- fluorinated m-HfO2(001) with 7.6 bridging F/nm², surface Hf atom (bonded to 4 O and 2 F, and to C of the adsorbate; 1.0 Å below the adsorbate-free surface's top heavy atom) beside intact adsorbed Ru(EtCp)2, surface coverage 0.95 nm⁻²: PBEsol ΔSCF on r2SCAN+rVV10 geometries (remark: its lab check passed, but had no case like this; one of several forms of this termination; the surface is metastable, as it has a lower form; less sure, as electrons probably drifted into a level that the hole pulls down; less sure for a transition metal in a compound) Hf 4f7/2 relative binding energy (substrate line set to zero) 0.02 eV